First-principles data

When Ag7Sn (Fm-3m) (+1.5% biaxial strain in the (111) plane, other dimensions held) is calculated with DFT (r2SCAN), the mean density of states in a window of roughly ±0.2 eV centred on E_F is 0.247 states/eV per atom, the total energy per atom referenced to zero strain is 5.264 meV atom⁻¹ and the average in-plane stress (σ_xx + σ_yy)/2 (tensile > 0) is 3.004 GPa.
We ran DFT (r2SCAN) on Al4Ir5Ge (P4/mmm) (-1% axial strain in the [110] direction) and found that its mean density of states in a window of roughly ±0.2 eV centred on E_F is 0.283 states/eV per atom.